LiY4CuO8 (space group Cmmm) by r2SCAN shifted to the HSE06 gap => n$_{a}$(589 nm) 2.27, real part of the refractive index for E ∥ b at 589 nm 1.93, refractive index at 589 nm for light polarized along c 2.27
Sr2CoIn3 (space group P63/mmc) by DFT-r2SCAN => N(E$_{F}$) 0.52 per eV per atom
intermetallic Mg$_{3}$Au$_{4}$Al$_{4}$ (space group Immm) by DFT-r2SCAN => C$_{11}$ 118 GPa, C$_{12}$ 78.7 GPa, C$_{13}$ 85.1 GPa, C$_{22}$ 147 GPa, C$_{23}$ 69.6 GPa, C$_{33}$ 127 GPa
iron nickel arsenide (FeNiAs) (space group Pm) by DFT-r2SCAN => total magnetic moment per atom 0.00 Bohr magnetons per atom